Within r²SCAN+D3(BJ)-ATM, ZrHf2N4 [Pm] is found to have a conduction-band effective mass of 0.76 m_e.
Within DFT (r2SCAN), MoWTaAs3 [Amm2, #38] is found to have a density of states within about 0.2 eV of the Fermi energy of 0.493 states/eV per atom.
Within DFT (PBEsol), Mo2WN3 [P-6m2, #187] (-2% biaxial strain in the (11-20) plane) is found to have a density of states within about 0.4 eV of the Fermi energy of 0.433 states/eV per atom, an E_strain of 20.87 meV atom⁻¹ and a mean in-plane stress σ_∥ (positive = tensile) of -17.01 GPa.
Within PET-OMAD-S (machine-learned potential), Ga2Sc5N7 [C2/m, #12] is found to have a cell volume per atom of 10.7 Å³/atom.
Within DFT (PBE), ordered PtGe0.25Si0.75 [R3, #146] (on the lattice of Ni4GeSi3) is found to have an average nearest-neighbour interatomic distance of 2.350 Å and an average distance from the Pt site to its 13 nearest neighbors of 2.646 Å.
AlTa [P4/mmm, #123] (on the lattice of VAl) was studied in DFT (PBE), where its density of states within about 0.2 eV of the Fermi energy equals 0.319 states/eV per atom, its elastic constant C11 equals 589.1 GPa, its elastic constant C12 equals 93.06 GPa, its elastic constant C13 equals 212.8 GPa, its elastic constant C33 equals 382.2 GPa and its elastic constant C44 equals 174.1 GPa.
ReSnSe4 [P2/m, #10] was studied in DFT-LDA, where its density of states within about 0.2 eV of the Fermi energy equals 0.778 states/eV per atom, its spin polarization P close to the Fermi level equals 11.32 % and its largest atomic spin magnetic moment equals 0.335 Bohr magnetons.
Within GW (G0W0@PBE), ZrHf2S6 [R-3, #148] (+2% biaxial strain in the (0001) plane, other dimensions held) is found to have a theoretical VBM–CBM gap of 1.77 eV.
AlGaInN3 [P3m1, #156] (+0.75% biaxial strain in the (0001) plane) was studied in DFT (PBE), where its E_strain equals 1.228 meV atom⁻¹ and its mean in-plane stress σ_∥ (positive = tensile) equals 2.379 GPa.
zinc-blende BP [F-43m] (+3% biaxial strain in the (001) plane, other dimensions held) was studied in DFT-LDA, where its lowest optical phonon frequency at Γ (imaginary shown as negative) equals 777.7 cm-1.
TaLaSr2P4 [C2/m, #12] was studied in MACE-MPA-0 (machine-learned potential) (remark: without LO-TO splitting), where its highest phonon wavenumber at q = 0 (without LO–TO splitting) equals 282 cm-1.
InBC [P-6m2, #187] was studied in DFT (r2SCAN), where its formation energy equals 0.38 eV per atom.
Within PET-OMAD-S (machine-learned potential), W3Mo2 [C2/m] (+2% biaxial strain in the (010) plane, other dimensions held) is found to have an E_strain of 23.66 meV atom⁻¹ and a mean in-plane stress σ_∥ (positive = tensile) of 11.60 GPa.
Within revPBE, tungstic oxide (WO3) [Cmcm, #63] (-3% uniaxial strain along [100]) (remark: doubtful) is found to have a hole conductivity effective mass (directional harmonic mean) of 1.579 m_e.
ordered MgS0.5Se0.5 [P4/mmm, #123] (+1.5% uniaxial strain along [110]) was studied in DFT (r2SCAN), where its hole conductivity effective mass (directional harmonic mean) equals 0.449 m_e, its E_strain equals 1.449 meV atom⁻¹ and its σ (uniaxial, tension positive) equals 1.637 GPa.
TiZrHfN3 [P3m1, #156] (+3% biaxial strain in the (0001) plane) was studied in PET-MAD-S 1.6 (machine-learned potential), where its E_strain equals 23.14 meV atom⁻¹ and its mean in-plane stress σ_∥ (positive = tensile) equals 10.96 GPa.